Computed values

| Formula | Symmetry | Method | Bulk modulus K [GPa] |
|---|---|---|---|
| hexagonal Zr₄Al₅C₇ | P6₃/mmc | r²SCAN+rVV10 | 201 |
| tetragonal Ba₅Rh₂Pd₂Ge₄H₅F | I4̄m2 | DFT (PBEsol) | 51 |
| LaIr2Si2 | I4/mmm | r2SCAN meta-GGA | 156 |
| Pb2Bi2O7 | Cc | r2SCAN meta-GGA | 86 |